compound  symmetry  method  remark  result
film of monoclinic LaVO4 (001) on monoclinic Ta2O5 (111)  -  r²SCAN+rVV10  -  work of separation W_sep 1.34 J/m²; shortest interatomic distance across the interface 2.02 Å; interface dipole Δ -0.816 eV
F-43m TiPtGe(100) on C2/m Ga2O3(100)  -  r²SCAN+rVV10  -  work of separation W_sep 0.838 J/m²; shortest interatomic distance across the interface 2.30 Å; interface dipole Δ 0.207 eV
film of cubic Si (110) on orthorhombic CaNb2O6 (010)  -  r²SCAN+rVV10  -  work of separation W_sep 1.53 J/m²; shortest interatomic distance across the interface 1.69 Å; interface dipole Δ 1.31 eV
P63/mmc BN(0001) on F-43m BAs(110), fit 3  -  r²SCAN+rVV10 with HSE06 band edges  -  valence band offset of BN with respect to BAs -1.38 eV; conduction band offset of BN with respect to BAs 2.38 eV
film of monoclinic LiTa3O8 (110) on cubic LiI (110)  -  r²SCAN+rVV10  -  work of separation W_sep 0.754 J/m²; shortest interatomic distance across the interface 1.87 Å; interface dipole Δ 1.40 eV
film of cubic CoGa (110) on orthorhombic HfSi2 (021)  -  r²SCAN+rVV10  -  work of separation W_sep 2.94 J/m²; shortest interatomic distance across the interface 2.12 Å; contact potential difference Φ(CoGa) − Φ(HfSi2) 0.139 eV
monoclinic Sc2Si2O7 (110) with a tetragonal TiAl3 (001) overlayer  -  r²SCAN+rVV10 with HSE06 band edges  this method failed a lab check: a barrier's change between two metals on one substrate  Schottky barrier Φ_n 1.27 eV; Schottky barrier Φ_p 5.11 eV
F-43m GaN(110) on Pm-3m RbCaF3(110)  -  r²SCAN+rVV10 with HSE06 band edges  -  valence band offset of GaN with respect to RbCaF3 4.02 eV; conduction band offset of GaN with respect to RbCaF3 -1.69 eV
film of cubic BaO (100) on cubic GaSb (100)  -  r²SCAN+rVV10  -  work of separation W_sep 0.841 J/m²; shortest interatomic distance across the interface 1.89 Å; interface dipole Δ -3.21 eV
rhombohedral SrZrN2 (10-14) on a tetragonal MnF2 (110) substrate  -  r²SCAN+rVV10 with HSE06 band edges  -  valence band offset of SrZrN2 with respect to MnF2 1.63 eV; conduction band offset of SrZrN2 with respect to MnF2 -2.04 eV
Fm-3m CoSi2(110) on Im-3m Mo(110), fit 3  -  r²SCAN+rVV10  -  work of separation W_sep 4.65 J/m²; shortest interatomic distance across the interface 2.51 Å; contact potential difference Φ(CoSi2) − Φ(Mo) 0.308 eV
orthorhombic Ca2Ge (100) on a cubic BP (110) substrate  -  r²SCAN+rVV10 with HSE06 band edges  -  valence band offset of Ca2Ge with respect to BP 1.13 eV; conduction band offset of Ca2Ge with respect to BP -0.123 eV
monoclinic As2Se3 (010) on a tetragonal BaTiO3 (210) substrate  -  r²SCAN+rVV10 with HSE06 band edges  -  valence band offset of As2Se3 with respect to BaTiO3 2.02 eV; conduction band offset of As2Se3 with respect to BaTiO3 0.705 eV
Fm-3m RbI(110) on Ima2 Ca2Al2O5(010)  -  r²SCAN+rVV10  -  work of separation W_sep 0.625 J/m²; shortest interatomic distance across the interface 2.66 Å; interface dipole Δ -1.37 eV
Fm-3m Ni(100) on P43212 ZnP2(001)  -  r²SCAN+rVV10  this method failed a lab check: work of separation  work of separation W_sep 2.73 J/m²
film of orthorhombic ZrO2 (110) on tetragonal Ba3SiO5 (112), coincidence cell 2  -  r²SCAN+rVV10  -  work of separation W_sep 1.53 J/m²; shortest interatomic distance across the interface 1.97 Å; interface dipole Δ 1.78 eV
film of hexagonal MoP (10-10) on orthorhombic CrB (111), coincidence cell 4  -  r²SCAN+rVV10  -  work of separation W_sep 3.01 J/m²; shortest interatomic distance across the interface 1.91 Å; contact potential difference Φ(MoP) − Φ(CrB) 0.279 eV
rhombohedral Al6Ge5 (11-20) on a rhombohedral Ba2NF (0001) substrate  -  r²SCAN+rVV10 with HSE06 band edges  -  valence band offset of Al6Ge5 with respect to Ba2NF 0.470 eV; conduction band offset of Al6Ge5 with respect to Ba2NF -0.562 eV
film of trigonal La2O3 (0001) on rhombohedral MgAl2Se4 (0001)  -  r²SCAN+rVV10  -  work of separation W_sep 0.422 J/m²; shortest interatomic distance across the interface 3.42 Å; interface dipole Δ 0.222 eV
ZnC4H2O4·2H2O  P21/c  DD-RSH-CAM with spin-orbit coupling  -  calculated E_gap 5.88 eV
PbBi2Te4/WSe2 vdW heterojunction  -  r²SCAN+rVV10 with HSE06 band edges  this method failed a lab check: barrier for holes  valence band offset of WSe2 with respect to PbBi2Te4 0.316 eV
VN (100)/single-layer antimonene  -  r²SCAN+rVV10  -  unrelaxed work of separation W_sep 0.551 J/m²; out-of-plane spacing between the 2D layer and the electrode 3.01 Å; work function Φ of the contact 3.78 eV; change in vacuum level upon adsorption of the 2D material 0.116 eV
orthorhombic Bi2GeO5 (110) on an orthorhombic InI (111) substrate  -  r²SCAN+rVV10 with HSE06 band edges  -  valence band offset of Bi2GeO5 with respect to InI -2.30 eV; conduction band offset of Bi2GeO5 with respect to InI -0.185 eV
film of orthorhombic SrCaSi (101) on orthorhombic ZnSiN2 (120)  -  r²SCAN+rVV10  -  work of separation W_sep 2.19 J/m²; shortest interatomic distance across the interface 2.38 Å; interface dipole Δ -1.55 eV